Crystal, Symmetry, Case, experiment, Theory, Result
TiSc2O5(100) surface, Cmc2_1, -, -, r2SCAN, E_surf 0.99 J/m²
Cd8Pt4Ca3(100) surface, Fm-3m, -, -, r2SCAN, E_surf 0.93 J/m²
SnGeTe2, Pm, start: HSE06, -, GW (G0W0 from HSE06), calculated bandgap 0.33 eV
MnLa3N5, I4/mcm, -, -, r2SCAN+rVV10, volumetric mass density 6.88 g/cm3; E_hull (compound itself excluded from the hull) -9 meV atom⁻¹; cohesive energy 5.77 eV/atom; density of states at the Fermi energy 0.35 per eV per atom
cubic cadmium sulfide, F-43m, -, -, HSE06, net magnetic moment μ 0.00 μB per atom
Mg17Ba2, R-3m, -, -, r2SCAN, bulk modulus B_0 32 GPa
NdLi3Te3, R-3, -, -, r2SCAN+rVV10, formation enthalpy -1.35 eV/atom
SnAlAgSe4, I-4, -, -, r2SCAN+rVV10, shear modulus of elasticity 16 GPa; Young's modulus 43 GPa
Ti4SnSi7, P-1, -, -, r2SCAN, calculated bandgap 0.00 eV
InYSe3, R3m, -, -, DD-r2SCANH with spin-orbit coupling, calculated bandgap 1.67 eV
ReSr2LiO6, I4/m, -, -, "derived from HSE06, and from the study of doping limits (r2SCAN, against HSE06's band edges)", energy span from the hole-doping limit to the electron-doping limit 2.91 eV
Nb5B6, Cmmm, (081) surface, -, r2SCAN, E_surf 3.14 J/m²
NbZr2ScC4, Cmmm, -, -, r2SCAN, shear modulus of elasticity 173 GPa; Young's modulus 416 GPa
strontium gallate(011) surface, P2_1, -, -, r2SCAN, E_surf 1.13 J/m²
CuPt-type GaInP2, -, -, "band gap = 1.85 eV (CuPt-ordered, 298 K, ordered alloy, smallest gap observed)", HSE06+D3, calculated bandgap 1.68 eV
Ga3Se4, R-3m, -, -, r2SCAN+rVV10, net magnetic moment μ 0.00 μB per atom